{"formula": "CaMg14Hf", "sg": "P-6m2", "xc": "DFT-r2SCAN", "average net Bader charge per Ca atom [e]": 1.14, "average net Bader charge per Mg atom [e]": 0.37, "average net Bader charge per Hf atom [e]": -6.27}
{"formula": "CaPb2PtO6", "sg": "Cmmm", "xc": "DFT-r2SCAN", "average net Bader charge per Ca atom [e]": 1.63, "average net Bader charge per Pb atom [e]": 2.04, "average net Bader charge per Pt atom [e]": 0.98, "average net Bader charge per O atom [e]": -1.11}
{"formula": "La4Mg3Sn", "sg": "R-3m", "xc": "DFT-r2SCAN", "average net Bader charge per La atom [e]": 0.87, "average net Bader charge per Mg atom [e]": -0.51, "average net Bader charge per Sn atom [e]": -1.95}
{"formula": "Ti5FeIr6", "sg": "Immm", "xc": "DFT-r2SCAN", "average net Bader charge per Ti atom [e]": 1.57, "average net Bader charge per Fe atom [e]": 0.41, "average net Bader charge per Ir atom [e]": -1.38}
{"formula": "Fe3Al2Si4", "sg": "Cmcm", "xc": "DFT-r2SCAN", "average net Bader charge per Fe atom [e]": -1.11, "average net Bader charge per Al atom [e]": 1.99, "average net Bader charge per Si atom [e]": -0.16}
{"formula": "ScCu4Ga2", "sg": "R-3m", "xc": "DFT-r2SCAN", "average net Bader charge per Sc atom [e]": 1.54, "average net Bader charge per Cu atom [e]": -0.19, "average net Bader charge per Ga atom [e]": -0.38}
{"formula": "La2Ni2InAl", "sg": "Cm", "xc": "DFT-r2SCAN", "average net Bader charge per La atom [e]": 1.26, "average net Bader charge per Ni atom [e]": -1.21, "average net Bader charge per In atom [e]": -0.62, "average net Bader charge per Al atom [e]": 0.53}
{"formula": "Sc6MnBi2", "sg": "P-62m", "xc": "DFT-r2SCAN", "average net Bader charge per Sc atom [e]": 1.23, "average net Bader charge per Mn atom [e]": -3.21, "average net Bader charge per Bi atom [e]": -2.10}
{"formula": "In4Br3F", "sg": "Pmn2_1", "xc": "r²SCAN+rVV10", "average net Bader charge per In atom [e]": 0.72, "average net Bader charge per Br atom [e]": -0.68, "average net Bader charge per F atom [e]": -0.83}
{"formula": "La6Zn5Sn", "sg": "Cmmm", "xc": "DFT-r2SCAN", "average net Bader charge per La atom [e]": 1.16, "average net Bader charge per Zn atom [e]": -1.07, "average net Bader charge per Sn atom [e]": -1.59}
{"formula": "Pd7Pt5", "sg": "C2/m", "xc": "DFT-r2SCAN", "average net Bader charge per Pd atom [e]": 0.09, "average net Bader charge per Pt atom [e]": -0.13}
{"formula": "KRaPS4", "sg": "Pnma", "xc": "r²SCAN+rVV10", "average net Bader charge per K atom [e]": 0.86, "average net Bader charge per Ra atom [e]": 1.55, "average net Bader charge per P atom [e]": 1.57, "average net Bader charge per S atom [e]": -0.99}
{"formula": "layered LiRhO2", "xc": "DFT-r2SCAN", "average net Bader charge per Li atom [e]": 0.91, "average net Bader charge per Rh atom [e]": 1.29, "average net Bader charge per O atom [e]": -1.10}
{"formula": "Ba2EuReO6", "sg": "Fm-3m", "xc": "DFT-r2SCAN", "average net Bader charge per Ba atom [e]": 1.59, "average net Bader charge per Eu atom [e]": 1.80, "average net Bader charge per Re atom [e]": 2.72, "average net Bader charge per O atom [e]": -1.28}
{"formula": "BaScIO6", "sg": "P312", "xc": "DFT-r2SCAN", "average net Bader charge per Ba atom [e]": 1.72, "average net Bader charge per Sc atom [e]": 2.12, "average net Bader charge per I atom [e]": 3.65, "average net Bader charge per O atom [e]": -1.25}
{"formula": "Mg2Ga3CrS8", "sg": "R-3m", "xc": "DFT-r2SCAN", "average net Bader charge per Mg atom [e]": 1.67, "average net Bader charge per Ga atom [e]": 1.41, "average net Bader charge per Cr atom [e]": 1.45, "average net Bader charge per S atom [e]": -1.13}
{"formula": "Sr2ZnIn", "sg": "P4/mmm", "xc": "DFT-r2SCAN", "average net Bader charge per Sr atom [e]": 1.27, "average net Bader charge per Zn atom [e]": -1.04, "average net Bader charge per In atom [e]": -1.49}
{"formula": "Sc4CBiSb", "sg": "Cmcm", "xc": "DFT-r2SCAN", "average net Bader charge per Sc atom [e]": 1.51, "average net Bader charge per C atom [e]": -2.32, "average net Bader charge per Bi atom [e]": -1.80, "average net Bader charge per Sb atom [e]": -1.92}
{"formula": "NbNiRuIr", "sg": "Pmmm", "xc": "DFT-r2SCAN", "average net Bader charge per Nb atom [e]": 1.46, "average net Bader charge per Ni atom [e]": -0.14, "average net Bader charge per Ru atom [e]": -0.36, "average net Bader charge per Ir atom [e]": -0.96}
{"formula": "Sr4HgTl3", "sg": "I4/mmm", "xc": "DFT-r2SCAN", "average net Bader charge per Sr atom [e]": 1.30, "average net Bader charge per Hg atom [e]": -1.23, "average net Bader charge per Tl atom [e]": -1.33}
{"formula": "LaFe5Al7", "sg": "Imm2", "xc": "DFT-r2SCAN", "average net Bader charge per La atom [e]": 1.25, "average net Bader charge per Fe atom [e]": -1.03, "average net Bader charge per Al atom [e]": 0.56}
{"formula": "BaSc2O4", "sg": "Cmcm", "xc": "DFT-r2SCAN", "average net Bader charge per Ba atom [e]": 1.51, "average net Bader charge per Sc atom [e]": 2.06, "average net Bader charge per O atom [e]": -1.41}
{"formula": "ErNiSi2", "sg": "Cmcm", "xc": "DFT-r2SCAN", "average net Bader charge per Er atom [e]": 1.62, "average net Bader charge per Ni atom [e]": -1.04, "average net Bader charge per Si atom [e]": -0.29}
{"formula": "K6TiF12", "sg": "R-3", "xc": "DFT-r2SCAN", "average net Bader charge per K atom [e]": 0.90, "average net Bader charge per Ti atom [e]": 2.55, "average net Bader charge per F atom [e]": -0.66}
{"formula": "MnC6N2H4Br2", "sg": "P2_1", "xc": "r²SCAN+rVV10", "average net Bader charge per Mn atom [e]": 1.41, "average net Bader charge per C atom [e]": 0.36, "average net Bader charge per N atom [e]": -1.35, "average net Bader charge per H atom [e]": 0.12, "average net Bader charge per Br atom [e]": -0.69}
{"formula": "BaSnBi", "sg": "Cmcm", "xc": "r²SCAN+rVV10", "average net Bader charge per Ba atom [e]": 1.22, "average net Bader charge per Sn atom [e]": -0.26, "average net Bader charge per Bi atom [e]": -0.96}
{"formula": "In3Ga3Sn", "sg": "R-3", "xc": "DFT-r2SCAN", "average net Bader charge per In atom [e]": 0.08, "average net Bader charge per Ga atom [e]": -0.06, "average net Bader charge per Sn atom [e]": -0.06}
{"formula": "Sc4HfSb5", "sg": "Immm", "xc": "r²SCAN+rVV10", "average net Bader charge per Sc atom [e]": 1.57, "average net Bader charge per Hf atom [e]": 1.60, "average net Bader charge per Sb atom [e]": -1.57}
{"formula": "W2As3", "sg": "C2/m", "xc": "DFT-r2SCAN", "average net Bader charge per W atom [e]": 0.78, "average net Bader charge per As atom [e]": -0.52}
{"formula": "U2IrC2", "sg": "I4/mmm", "xc": "DFT-r2SCAN", "average net Bader charge per U atom [e]": 1.87, "average net Bader charge per Ir atom [e]": -0.67, "average net Bader charge per C atom [e]": -1.53}
{"formula": "Ba2Zn2Si", "sg": "C2/m", "xc": "DFT-r2SCAN", "average net Bader charge per Ba atom [e]": 1.16, "average net Bader charge per Zn atom [e]": -0.59, "average net Bader charge per Si atom [e]": -1.15}
{"formula": "MgPd4", "sg": "I4/m", "xc": "DFT-r2SCAN", "average net Bader charge per Mg atom [e]": 1.61, "average net Bader charge per Pd atom [e]": -0.40}